Formula  System  Method  Result
the gas-phase silylation TiCpCl3 + SiH4 → Ti(SiH3)CpCl2 + HCl  -  ωB97M-V//ωB97X-D3(BJ)  Eckart tunneling correction factor for the highest transition state at 100 °C 1.1; Eckart tunneling correction factor for the highest transition state at 200 °C 1.1; Eckart tunneling correction factor for the highest transition state at 300 °C 1; Eckart tunneling correction factor for the highest transition state at 400 °C 1
gas-phase reaction BCl₃ + NH₃ → BCl₂NH₂ + HCl  -  ωB97M-V//ωB97X-D3(BJ)  Eckart tunneling correction factor for the highest transition state at 100 °C 1.9; Eckart tunneling correction factor for the highest transition state at 200 °C 1.5; Eckart tunneling correction factor for the highest transition state at 300 °C 1.3; Eckart tunneling correction factor for the highest transition state at 400 °C 1.2
gas-phase protolysis MoO2Br2 + (CH3)2NNH2 → MoO2(CH3N(CH3)NH)Br + HBr  -  ωB97M-V//ωB97X-D3(BJ)  Eckart tunneling correction factor for the highest transition state at 100 °C 1; Eckart tunneling correction factor for the highest transition state at 200 °C 1; Eckart tunneling correction factor for the highest transition state at 300 °C 1; Eckart tunneling correction factor for the highest transition state at 400 °C 1
gas-phase silylation SiH(N(CH3)2)3 + SiH4 → CH3N(CH3)SiH(SiH3)N(CH3)CH3 + HN(CH3)2  -  ωB97M-V//ωB97X-D3(BJ)  Eckart tunneling correction factor for the highest transition state at 100 °C 1; Eckart tunneling correction factor for the highest transition state at 200 °C 1; Eckart tunneling correction factor for the highest transition state at 300 °C 1; Eckart tunneling correction factor for the highest transition state at 400 °C 1
vapor-phase abstraction reaction of RuCl₄ with hydrogen atoms producing RuCl₃ and HCl  -  ωB97M-V//ωB97X-D3(BJ)  Eckart tunneling factor at the highest transition state (100 °C, quartet path) 1; Eckart tunneling factor at the highest transition state (200 °C, quartet path) 1; Eckart tunneling factor at the highest transition state (300 °C, quartet path) 1; Eckart tunneling factor at the highest transition state (400 °C, quartet path) 1
vapor-phase abstraction reaction of MoO₂F₂ with hydrogen atoms producing MoO₂F and HF  -  ωB97M-V//ωB97X-D3(BJ)  Eckart tunneling correction factor for the highest transition state at 100 °C 1.4; Eckart tunneling correction factor for the highest transition state at 200 °C 1.2; Eckart tunneling correction factor for the highest transition state at 300 °C 1.2; Eckart tunneling correction factor for the highest transition state at 400 °C 1.1
gas-phase ligand exchange between CuCl and SiH₂Cl₂ to form CuH and SiHCl₃  -  ωB97M-V//ωB97X-D3(BJ)  Eckart tunneling correction factor for the highest transition state at 100 °C 1; Eckart tunneling correction factor for the highest transition state at 200 °C 1; Eckart tunneling correction factor for the highest transition state at 300 °C 1; Eckart tunneling correction factor for the highest transition state at 400 °C 1
gas-phase reaction WCl5 + cyclo[NHSiH2NHSiH2] → W(cyclo[NSiH2NHSiH2])Cl4 + HCl  second reactant: a molecular model of a silazane ring of two Si; surface modeled: silicon nitride  ωB97M-V//ωB97X-D3(BJ)  Eckart tunneling correction factor for the highest transition state at 100 °C 1; Eckart tunneling correction factor for the highest transition state at 200 °C 1; Eckart tunneling correction factor for the highest transition state at 300 °C 1; Eckart tunneling correction factor for the highest transition state at 400 °C 1